Simulation summary

When gaseous IrF6 (name: iridium hexafluoride) is calculated with ωB97M-V without VV10//ωB97X-D3(BJ), the electric dipole moment is 0.00 D.
We ran HSE06 hybrid DFT on an O vacancy with added NH near the a-Al2O3/a-InGaZnO4 interface (5.1 angstroms inside the Al2O3 (amorphous) from interface 1) (remark: one site in one model) and found that its total spin moment in charge state 0 is 0.00 μ_B.
We ran transition-state theory on rev-vdW-DF2//r2SCAN+rVV10 on the reaction SiCl4(g) + H* → SiCl3* + HCl(g) (exchange with a surface group; the two bonds swap partners) at a surface Si atom at a step's edge on H-terminated Si(001)-(2×1) with nonrebonded SB steps (4.73 nm² surface cell) (remark: not checked against measurements) and found that its log10 of the rate constant in s⁻¹ from the adsorbed state at 800 °C is 1.5.
We ran PBEsol on HSE06 geometries on the chlorine–vacancy complex (Cl_C–V_C) in 4H-carborundum (4H polytype, charge +2, spin 1/2, on the quasi-cubic site of C and the quasi-cubic site of C, about C1 symmetry, nucleus: Si with 3 C at 1.87 to 1.91 Å and 1 Si at 2.62 Å, 3.2 Å from the atom with the most spin) (remark: the isotropic part lacks core polarization) and found that its ²⁹Si isotropic hyperfine coupling constant is -175 MHz and its A_dip(²⁹Si) (A∥ = A_iso + 2A_dip) is -20.4 MHz.
When the gas-phase dissociative electron attachment e⁻ + Te(tBu) → Te⁻ + tBu is calculated with r2SCAN-D4//ωB97X-D3(BJ) (remark: not checked against measurements), the 0 K thermochemical threshold energy is -0.13 eV.
We ran r2SCAN ΔSCF on r2SCAN+rVV10 geometries on a Si atom (in C4H11O2Si; bonded to 2 O and C, and to O of the surface) of the adsorbed product of the step O-Si(nPr)(OMe)2* + H2O → O-Si(nPr)(OH)(OMe)* + MeOH (earlier: Si(nPr)(OMe)3 binds at O-H and loses OMe as MeOH) on a-SiO2 with OH coverage of 4.1 nm⁻² (at a coverage of 0.69/nm²) (remark: not checked against measurements; one small patch, and a learned potential made the glass; the surface is metastable, as it has a lower form; the product may have lower forms) and found that its core-level Si 2p3/2 binding-energy shift (relative to Si bonded to 3 O and C in gaseous Si(nPr)(OMe)3) is 0.35 eV, its initial-state part of the Si 2p3/2 shift (relative to Si bonded to 3 O and C in gaseous Si(nPr)(OMe)3) is 0.89 eV and its final-state (screening) part of the Si 2p3/2 shift (relative to Si bonded to 3 O and C in gaseous Si(nPr)(OMe)3) is -0.54 eV.
We ran transition-state theory on ωB97M(2)//PBE0-D3(BJ) on the gas-phase reaction Ru(Me-amd)2 + H2O → Ru(OH)(Me-amd) + HMe-amd (Me-amd: N,N'-dimethylacetamidinato) (remark: not checked against measurements; the saddle lies below the separated products; the barrier from the reactants' complex may be much higher) and found that its lg(k′/s⁻¹) at 200 °C and 100 Pa coreactant partial pressure, pseudo-first-order is -5.6, its lg(k′/s⁻¹) at 300 °C and 100 Pa coreactant partial pressure, pseudo-first-order is -3.0 and its lg(k′/s⁻¹) at 400 °C and 100 Pa coreactant partial pressure, pseudo-first-order is -1.1.
We ran r2SCAN+rVV10 on the reaction Hf(NMe2)4 → Hf(NMe2)3* + NMe2* (dissociative adsorption) on pristine amorphous HfO2 (1.19 nm² supercell) (remark: one patch of a glass that a learned potential made; the saddle covers only a later part of the step; the saddle may be that of another motion; charges from the smooth valence density) and found that its total Bader charge of the atoms that came from the gas (at the transition state) is 0.15 e.
When an H atom (neighbours In at 1.81 Å (which has 4 O), In at 2.02 Å (5 O); nearest O at 2.61 and 2.71 Å) at interstitial H (charge -1; as H on metal; nearest metals In at 1.8 Å, In at 2.0 Å, Ga at 3.0 Å, Ga at 3.0 Å and In at 3.1 Å) in amorphous InGaZnO4 is calculated with HSE06 on r2SCAN geometries (remark: such values missed their lab check, which had only other elements; a learned potential made the glass; usually not the lowest form at this charge; includes a lasting rearrangement of the glass), the C_Q(²H) is 0.057 MHz and the EFG asymmetry parameter η is 0.36.
When orthorhombic Au3Zr (space group Pmmn) (cell chosen so that a < b) is calculated with RPBE (remark: not checked against measurements), the Sharvin conductance per unit area through the (001) plane is 0.395 ×10¹⁵ S/m², the Sharvin conductance per unit area through the (100) plane is 0.466 ×10¹⁵ S/m², the Sharvin conductance per unit area through the (010) plane is 0.695 ×10¹⁵ S/m², the Sharvin conductance per unit area through the (110) plane is 0.538 ×10¹⁵ S/m², the Sharvin conductance per unit area through the (101) plane is 0.458 ×10¹⁵ S/m² and the Sharvin conductance per unit area through the (011) plane is 0.546 ×10¹⁵ S/m².
We ran ωB97M-V//ωB97X-D3(BJ) on the gas-phase dissociative ionization e⁻ + MgCl(NMe2) → MgCl⁺ + NMe2 + 2 e⁻ (remark: not checked against measurements) and found that its 0 K thermochemical threshold energy is 10.50 eV.
When a neutral Si atom interacting with a neutral P atom in vacuum (state: lowest found, energy reference: free atoms) is calculated with scalar-relativistic Hartree-Fock (remark: not checked against measurements), the V(r = 0.9 Å) is 86.37 eV, the V(r = 1 Å) is 59.33 eV, the V(r = 1.1 Å) is 40.64 eV, the V(r = 1.2 Å) is 27.05 eV, the V(r = 1.3 Å) is 17.14 eV and the V(r = 1.4 Å) is 10.14 eV.
We ran rev-vdW-DF2//r2SCAN+rVV10 on the reaction [C4H9S]* + Ru(tmm)(CO)3 → [C4H9S]Ru(tmm)(CO)2* + CO (Ru(tmm)(CO)3 = tricarbonyl(trimethylenemethane)ruthenium) at a full inhibitor layer of butanethiol (bound by BuSH → C4H9S* + ½ H2; 5.6 per nm²), less one molecule per cell, on clean (100)-oriented TiN surface (1.78 nm² supercell) (remark: not checked against measurements; from a constrained structure, not a true saddle; the reference layer relaxed to a lower form) and found that its ETS − E(separated reactants) is 3.07 eV and its barrier height measured from the adsorbed state is 3.45 eV.
We ran HSE06 hybrid DFT on mitrofanovite Pt3Te4 (space group R-3m) (geometry optimized at the r²SCAN level) (remark: without dispersion, so weakly bound layers or chains may lie too far apart) and found that its Sharvin conductance per unit area through the (0001) plane is 0.218 ×10¹⁵ S/m², its Sharvin conductance per unit area through the (10-10) plane is 0.401 ×10¹⁵ S/m², its Sharvin conductance per unit area through the (11-20) plane is 0.393 ×10¹⁵ S/m² and its Sharvin conductance per unit area through the (10-11) plane is 0.403 ×10¹⁵ S/m².
When the dissociation of adsorbed (CH3)3CNH into adsorbed (CH3)3CN and H on Mo(111) is calculated with harmonic transition-state theory on RPBE//rev-vdW-DF2, the log₁₀ of the forward rate constant kf (s⁻¹) at 200 °C is 4.3, the log₁₀ of the forward rate constant kf (s⁻¹) at 300 °C is 5.9, the log₁₀ of the forward rate constant kf (s⁻¹) at 400 °C is 7.1 and the lg(k_rev/s⁻¹) at 300 °C, site-normalised, unit coverages is 5.5.
We ran rev-vdW-DF2 on the Al-terminated (001) surface of θ-CuAl2 with one first-layer Al atom replaced by B (off-site relaxation of B) (remark: this method missed its lab check on pure metals) and found that its ΔE for host + BH3(g) → host with B in place of one Al + 3/2 H2(g) + Al(s) is 0.25 eV.
We ran RPBE on a regular Ga-O bond near the interface of amorphous HfO2 on amorphous InGa3Zn2O8 (2.2 Å into the amorphous InGa3Zn2O8 from interface 1, total charge 0, reaction: Ga-O + NH3 → Ga-NH2 + H-O) (remark: one path at one site in one model; more than one step, with one saddle converged; the products have a lower arrangement; no saddle lies above both ends; not checked against measurements) and found that its ETS − EFS is 0.00 eV.
When the gas-phase dissociative electron attachment e⁻ + Ga(CH2SiMe3)Cl2 → GaCl2 + CH2SiMe3⁻ is calculated with r2SCAN-D4//ωB97X-D3(BJ) (remark: not checked against measurements), the 0 K thermochemical threshold energy is 2.37 eV.
We ran RPBE//rev-vdW-DF2 on the surface reaction Cu(acac)2(ads) → Cu(CH3C(O)CHC(CH2)O)(acac)(ads) + H(ads) on Cu(111) (acac: acetylacetonate) and found that its TS energy vs. gas-phase reactant is 2.47 eV.
We ran r2SCAN meta-GGA on the Si vacancy on Rh/Si-terminated B20 RhSi(100) (ideal cut, lowest-energy termination) (remark: not checked against measurements) and found that its effective energy of formation at 300 °C with respect to the bulk stoichiometric crystal is 0.60 eV.
When the reaction C5HF6O2* + H2 → Hhfac + H* at a full inhibitor layer of hexafluoroacetylacetone (enol) (bound by Hhfac + OH* → C5HO2F6* + H2O; 2.7 per nm²) on amorphous Al2O3 with 7.2 OH per nm² (1.11 nm² cell, gas at 10 Pa) is calculated with transition-state theory on r2SCAN+rVV10 (remark: this method missed its lab check on layers' densities and losses; one patch of a glass that a learned potential made; the slab has a lower form), the log10(k_rev/s⁻¹) at 250 °C is 12.6, the Arrhenius desorption energy E_des of the gaseous product, T = 250 °C is 0.57 eV, the log10(ν_des / s⁻¹) of the gaseous product at 250 °C is 17.9, the log10 k in s⁻¹ for the product desorption step at 250 °C is 12.5 and the log10 of the fraction of impinging molecules that react at 250 °C is -20.2.
We ran r2SCAN + transition-state theory with r2SCAN vibrations on the Zr adatom on Al/Zr-terminated L12 Al3Zr(111) (ideal cut) (remark: this method missed its lab check on pure metals' adatoms; its lowest form is Zr on Al's site plus Al adatom; uses lower magnetic states in which it wasn't relaxed) and found that its log₁₀(Dd / cm² s⁻¹) at 300 °C is -7.6, its common logarithm of the surface mass-transport product δD (cm³/s) in stoichiometric material at 100 °C is -53.2, its common logarithm of the surface mass-transport product δD (cm³/s) in stoichiometric material at 300 °C is -37.7 and its common logarithm of the surface mass-transport product δD (cm³/s) in stoichiometric material at 400 °C is -33.4.
We ran B2GP-PLYP-D3(BJ)//ωB97X-D3(BJ) on gaseous AlH(NiPr2) (name: (diisopropylamido)hydridoaluminium) (remark: not checked against measurements) and found that its vertical ionization potential is 7.13 eV, its first adiabatic ionization energy is 5.84 eV, its vertical first electron affinity is 0.52 eV, its adiabatic electron affinity (AEA) is 1.01 eV and its vertical detachment energy (VDE) of the anion is 1.31 eV.
When wurtzite Al0.67Sc0.33N with Zn on 8.33% of the cation sites and Hf on 8.33% of the cation sites (stress-free, one quasi-random Al24Sc16Hf4Zn4N48 cell) is calculated with r2SCAN meta-GGA, the static dielectric constant in the c-plane, strain-clamped is 10.17 and the ε33^S (static) is 15.72.